| Crystal | Symmetry | Theory | Volume [Å³/atom] |
|---|---|---|---|
| ZnGeSbAs | I2_12_12_1, orthorhombic | r²SCANh | 25 |
| LaMg4Ca3 | P4/mmm, tetragonal | r²SCAN | 32 |
| ScRuIn | I4mm | PET-OMat-S (machine-learned potential) | 18 |
| Y3Co | Pnma | GGA-PBEsol | 25 |
| ScGaN2 | Cm | r²SCAN | 12 |
| NiAl3Rh4Mo8 | I4/mmm, tetragonal | PET-OMat-S (machine-learned potential) | 15 |
| Y2CaO2 | I4/mmm, tetragonal | GGA-PBEsol | 25 |
| Al4RuMo | Cmmm, orthorhombic | PET-OMat-S (machine-learned potential) | 15 |